First-principles data

Formula; System; Method; Remark; Result
bare Ru(0001) surface; "reaction CH3S* + H2 → MeSH + H* at a full inhibitor layer of methanethiol (bound by MeSH → CH3S* + ½ H2; 6.3 per nm²), surface cell area 1.57 nm², p = 10 Pa"; transition-state theory on r2SCAN+rVV10; "this method missed its lab check on layers' densities and losses; the loss may only thin the layer"; "log10(r_net / s⁻¹) per site at 150 °C, competing reactions neglected -9.0; log10(r_net / s⁻¹) per site at 250 °C, competing reactions neglected -6.0; log10(r_net / s⁻¹) per site at 350 °C, competing reactions neglected -3.9; log10(r_net / s⁻¹) per site at 450 °C, competing reactions neglected -2.4"
hydrogen-terminated silicon (110) surface with one H atom on each topmost Si; reaction Ru(dmbd)(CO)3 → Ru(dmbd)(CO)2* + CO (Ru(dmbd)(CO)3 = tricarbonyl(2,3-dimethylbutadiene)ruthenium), surface cell area 1.25 nm², p = 10 Pa; transition-state theory on HSE06-D3(BJ)//r2SCAN+rVV10; r2SCAN+rVV10 missed its lab check on sticking probabilities; "log10(r_net / s⁻¹) per site at 150 °C, competing reactions neglected -13.6; log10(r_net / s⁻¹) per site at 250 °C, competing reactions neglected -11.1; log10(r_net / s⁻¹) per site at 350 °C, competing reactions neglected -9.4; log10(r_net / s⁻¹) per site at 450 °C, competing reactions neglected -8.1"
amorphous Al2O3 with 7.2 OH per nm²; "reaction WF6 → WF5* + F* at a full inhibitor layer of (dimethylamino)trimethylsilane (bound by SiMe3(NMe2) + H* → SiC3H9* + C2H7N; 2.7 per nm²), 1.11 nm² cell, gas at 10 Pa"; transition-state theory on r2SCAN+rVV10; "not checked against measurements; one patch of a glass that a learned potential made; the product can fall back, so it assumes a further step that takes 1 s; the slab has a lower form; with estimated vibrations"; "log10(r_net / s⁻¹) per site at 250 °C, competing reactions neglected -20.5; log10(r_net / s⁻¹) per site at 400 °C, competing reactions neglected -18.8; log10(r_net / s⁻¹) per site at 550 °C, competing reactions neglected -17.8"
hydroxylated (0001) face of hexagonal La2O3 at an areal OH density of 10.0 nm⁻²; "reaction O-H* + Hf(NMe2)4 → O-Hf(NMe2)3* + HNMe2 (Hf(NMe2)4 = tetrakis(dimethylamido)hafnium) at a full inhibitor layer of butanethiol (bound by BuSH + OH* → C4H9S* + H2O; 5.8 per nm²), surface cell area 1.20 nm², p = 10 Pa"; transition-state theory on rev-vdW-DF2//r2SCAN+rVV10; "not checked against measurements; from a constrained structure, not a true saddle; the final products' energy is unknown; the slab has a lower form; the surface has many forms, and lower ones may exist; with estimated vibrations"; "log10(r_net / s⁻¹) per site at 150 °C, competing reactions neglected -138.2; log10(r_net / s⁻¹) per site at 250 °C, competing reactions neglected -113.3; log10(r_net / s⁻¹) per site at 350 °C, competing reactions neglected -96.4"
hydroxylated monoclinic HfO2(-111), with 2.3 terminal OH and 2.3 bridging OH per nm²; "reaction O-[C3H9Si]* + MoO2Cl2 → O-MoOCl2(O[C3H9Si])* at a full inhibitor layer of (dimethylamino)trimethylsilane (bound by SiMe3(NMe2) + H* → SiC3H9* + C2H7N; 3.1 per nm²), less one molecule per cell,, 1.31 nm² cell, gas at 10 Pa"; transition-state theory on optB88-vdW//r2SCAN+rVV10; "not checked against measurements; a higher saddle may lie on the way; the product can fall back, so it assumes a further step that takes 1 s; the reference layer relaxed to a lower form; with estimated vibrations"; "log10(r_net / s⁻¹) per site at 250 °C, competing reactions neglected 0.8; log10(r_net / s⁻¹) per site at 400 °C, competing reactions neglected -0.1; log10(r_net / s⁻¹) per site at 550 °C, competing reactions neglected -2.4"
amorphous WO3 with 4.1 OH per nm² (a model of tungsten's native oxide); "reaction O-[C5H13O2Si]* + HfCl4 → O-HfCl3* + [C5H13O2Si]Cl at a full inhibitor layer of trimethoxy(propyl)silane (bound by Si(nPr)(OMe)3 + H* → SiC5H13O2* + CH4O; 2.0 per nm²), less one molecule per cell,, 1.46 nm² cell, gas at 10 Pa"; transition-state theory on HSE06-D3(BJ)//r2SCAN+rVV10; "not checked against measurements; a higher saddle may lie on the way; an unconfirmed saddle; one patch of a glass that a learned potential made; the by-product is still bonded; with estimated vibrations"; "log10(r_net / s⁻¹) per site at 150 °C, competing reactions neglected -16.6; log10(r_net / s⁻¹) per site at 250 °C, competing reactions neglected -10.9; log10(r_net / s⁻¹) per site at 350 °C, competing reactions neglected -7.8"
bare W(110); "reaction MoCl5 → MoCl4* + Cl* at a full inhibitor layer of phenol (bound by phenol → C6H5O* + ½ H2; 2.7 per nm²), less one molecule per cell,, 1.48 nm² cell, gas at 10 Pa"; transition-state theory on r2SCAN+rVV10; "not checked against measurements; with estimated vibrations"; "log10(r_net / s⁻¹) per site at 250 °C, competing reactions neglected 4.1; log10(r_net / s⁻¹) per site at 400 °C, competing reactions neglected 4.1; log10(r_net / s⁻¹) per site at 550 °C, competing reactions neglected 4.0"
a-Si3N4 slab terminated by NH2 (4.3 nm⁻²) and NH (4.3 nm⁻²); "reaction N-[C6H12BO2]* + HfCl4 → N-HfCl3* + [C6H12BO2]Cl at a full inhibitor layer of pinacolborane (bound by HBpin + H* → BC6H12O2* + H2; 1.7 per nm²), surface cell area 1.16 nm², p = 10 Pa"; transition-state theory on optB88-vdW//r2SCAN+rVV10; "not checked against measurements; an unconfirmed saddle; its edge-sharing tetrahedra may be unusually reactive; one patch of a glass that a learned potential made; the slab has a lower form; with estimated vibrations"; "log10(r_net / s⁻¹) per site at 150 °C, competing reactions neglected -7.5; log10(r_net / s⁻¹) per site at 250 °C, competing reactions neglected -3.6; log10(r_net / s⁻¹) per site at 350 °C, competing reactions neglected -1.9"
bare TiN(100); "reaction WCl5 → WCl4* + Cl* at a full inhibitor layer of bis(dimethylamino)dimethylsilane (bound by SiMe2(NMe2)2 → SiC4H12N* + C2H6N*; 1.1 per nm²), 1.78 nm² cell, gas at 10 Pa"; transition-state theory on r2SCAN+rVV10; "not checked against measurements; a higher saddle may lie on the way; its electronic state is in doubt; no saddle was found; the product can fall back, so it assumes a further step that takes 1 s; the products lie above the transition state; with estimated vibrations"; "log10(r_net / s⁻¹) per site at 250 °C, competing reactions neglected -8.0; log10(r_net / s⁻¹) per site at 400 °C, competing reactions neglected -6.2; log10(r_net / s⁻¹) per site at 550 °C, competing reactions neglected -5.1"
amorphous InGaZnO4 with 6.9 OH per nm²; "reaction [C6H6N]* + Ru(tmm)(CO)3 → [C6H6N]Ru(tmm)(CO)2* + CO (Ru(tmm)(CO)3 = tricarbonyl(trimethylenemethane)ruthenium) at a full inhibitor layer of aniline (bound by aniline + OH* → C6H6N* + H2O; 4.3 per nm²), less one molecule per cell,, 1.16 nm² cell, gas at 10 Pa"; transition-state theory on rev-vdW-DF2//r2SCAN+rVV10; "not checked against measurements; a higher saddle may lie on the way; a spectator ligand has slipped on or left its metal; one patch of a glass that a learned potential made; the slab has a lower form; with estimated vibrations"; "log10(r_net / s⁻¹) per site at 150 °C, competing reactions neglected -33.5; log10(r_net / s⁻¹) per site at 250 °C, competing reactions neglected -27.3; log10(r_net / s⁻¹) per site at 350 °C, competing reactions neglected -23.0"
methylated amorphous SiO2 (a model of SiOCH), with 2.8 Si-CH3 and 1.4 OH per nm²; "reaction O-[C3H9Si]* + Si(NCO)4 → O-Si(NCO)3* + [C3H9Si]NCO at a full inhibitor layer of (dimethylamino)trimethylsilane (bound by SiMe3(NMe2) + H* → SiC3H9* + C2H7N; 0.7 per nm²), 1.45 nm² cell, gas at 10 Pa"; transition-state theory on r2SCAN+rVV10; "not checked against measurements; one patch of a glass that a learned potential made; the slab may have a lower form; with estimated vibrations"; "log10(r_net / s⁻¹) per site at 150 °C, competing reactions neglected -21.9; log10(r_net / s⁻¹) per site at 250 °C, competing reactions neglected -18.3; log10(r_net / s⁻¹) per site at 350 °C, competing reactions neglected -15.8"
bare Co(0001) surface; "reaction [C4H7O]* + Ru(tmm)(CO)3 → [C4H7O]Ru(tmm)(CO)2* + CO (Ru(tmm)(CO)3 = tricarbonyl(trimethylenemethane)ruthenium) at a full inhibitor layer of butanal (bound by butanal → C4H7O* + ½ H2; 6.1 per nm²), less one molecule per cell,, surface cell area 1.47 nm², p = 10 Pa"; transition-state theory on rev-vdW-DF2//r2SCAN+rVV10; "not checked against measurements; a structure isn't fully relaxed; from a constrained structure, not a true saddle; the final products' energy is unknown; the reference layer relaxed to a lower form; with estimated vibrations"; "log10(r_net / s⁻¹) per site at 150 °C, competing reactions neglected -47.1; log10(r_net / s⁻¹) per site at 250 °C, competing reactions neglected -38.4; log10(r_net / s⁻¹) per site at 350 °C, competing reactions neglected -32.4"